Crystal; Case; Theory; Remark; Result
amorphous InGaZnO4 quenched at 270 K/ps; "O atom (bonded to 2 In and 2 Zn; 3.19 Å from the defect) at an O vacancy (charge 0; the missing O was bonded to 1 In, 1 Ga and 1 Zn; nearest metals Ga at 1.6 Å, In at 2.4 Å, Zn at 2.5 Å, Zn at 2.8 Å and In at 3.0 Å)"; LAK on r²SCAN geometries; "such values missed their lab check; a learned potential made the glass; it may ionize in a larger cell"; quadrupole coupling C_Q of ¹⁷O -2.96 MHz
gas-phase dissociative electron attachment e⁻ + MgEtCl → MgCl + C2H5⁻; -; ωB97M-V//ωB97X-D3(BJ); not checked against measurements; thermochemical threshold energy at 0 K 2.73 eV
a single Mo adatom on Ru(0001) with Zr in a quarter of its top layer; -; PBEsol; "the same calculation in r2SCAN+rVV10 missed its lab check on metal adatoms; the added element's arrangement is assumed"; adsorption energy from the free atom (negative if bound) -6.611 eV
vacancy-compensated P21/c ZrO2 with 6.25 cation% Sr and 3.12% of the O sites empty (dopants filling adjacent cation layers in sequence, layer normal along c of the polar phase); stress-free, Zr30Sr2O62 cell; r²SCAN+rVV10; not checked against measurements; "shortest edge of the pseudocubic cell 5.177 Å; middle edge of the pseudocubic cell 5.232 Å; longest edge of the pseudocubic cell 5.313 Å"